{"compound": "Mn2SeS", "space_group": "R-3m", "method": "a test of r2SCAN+rVV10's magnetic order (no splitting calculated)", "mean altermagnetic splitting in HSE06 [eV]": 0.000}
{"compound": "CuFeI4", "space_group": "I-4", "method": "a test of r2SCAN+rVV10's magnetic order (no splitting calculated)", "mean altermagnetic splitting in HSE06 [eV]": 0.000}
{"compound": "F6 Mn1 Sc1", "space_group": "C2/c", "method": "a test of r2SCAN+U's magnetic order (no splitting calculated)", "mean altermagnetic splitting in HSE06 [eV]": 0.000}
{"compound": "Tl2FeVS4", "space_group": "P4222", "method": "a study of an altermagnet's splitting in HSE06 (with r2SCAN's k-mesh correction)", "remark": "from a coarse k-mesh", "mean altermagnetic splitting in HSE06 [eV]": 0.094}
{"compound": "Ag1 O1", "space_group": "P21/c", "method": "a test of r2SCAN's magnetic order (no splitting calculated)", "mean altermagnetic splitting in HSE06 [eV]": 0.000}
{"compound": "F6 Fe1 Li1 Pd1", "space_group": "P-421m", "method": "a study of an altermagnet's splitting in HSE06 (with r2SCAN+U's k-mesh correction)", "remark": "from a coarse k-mesh", "mean altermagnetic splitting in HSE06 [eV]": 0.087}
{"compound": "F1 O1 V1", "space_group": "Pmn21", "method": "a test of r2SCAN+U's magnetic order (no splitting calculated)", "mean altermagnetic splitting in HSE06 [eV]": 0.000}
{"compound": "Ni2TiO4", "space_group": "Cmmm", "method": "a study of an altermagnet's splitting in HSE06 (with r2SCAN+U's k-mesh correction)", "remark": "from a coarse k-mesh", "mean altermagnetic splitting in HSE06 [eV]": 0.068}
{"compound": "Mo1 Ni1 O5 P1", "space_group": "C2/c", "method": "a study of an altermagnet's splitting in HSE06 (with r2SCAN+U's k-mesh correction)", "remark": "from a coarse k-mesh", "mean altermagnetic splitting in HSE06 [eV]": 0.126}
{"compound": "Sr2InOsO6", "space_group": "P21/c", "method": "a test of r2SCAN's magnetic order (no splitting calculated)", "mean altermagnetic splitting in HSE06 [eV]": 0.000}
{"compound": "Bi1 F3 Fe2", "space_group": "C2", "method": "a test of r2SCAN+U's magnetic order (no splitting calculated)", "mean altermagnetic splitting in HSE06 [eV]": 0.000}
{"compound": "K3 O4 Ru1", "space_group": "I-42m", "method": "a test of r2SCAN's magnetic order (no splitting calculated)", "mean altermagnetic splitting in HSE06 [eV]": 0.000}
{"compound": "Cu1 Ge2 H4 Mn2 O10", "space_group": "P21/c", "method": "a study of an altermagnet's splitting in HSE06 (with r2SCAN's k-mesh correction)", "remark": "from a coarse k-mesh", "mean altermagnetic splitting in HSE06 [eV]": 0.093}
{"compound": "Co1 Fe1 O5 V1", "space_group": "Pnma", "method": "a study of an altermagnet's splitting in HSE06 (with r2SCAN+U's k-mesh correction)", "remark": "from a coarse k-mesh", "mean altermagnetic splitting in HSE06 [eV]": 0.020}
{"compound": "Ca1 Cu3 O12 Ti4", "space_group": "Im-3", "method": "a test of r2SCAN's magnetic order (no splitting calculated)", "mean altermagnetic splitting in HSE06 [eV]": 0.000}
{"compound": "O4 Si1 V2", "space_group": "Pnma", "method": "HSE", "remark": "from a coarse k-mesh", "mean altermagnetic splitting in HSE06 [eV]": 0.001}